* NaCu2NbS4 [Ama2]: r2SCAN net magnetic moment μ 0.00 μB per atom
* Li2AlGe [Fm-3m]: r2SCAN net magnetic moment μ 0.00 μB per atom
* Th3PbSb2 [P-3m1]: PBEsol net magnetic moment μ 0.00 μB per atom
* Ta4N5 [I4/m]: r2SCAN net magnetic moment μ 0.00 μB per atom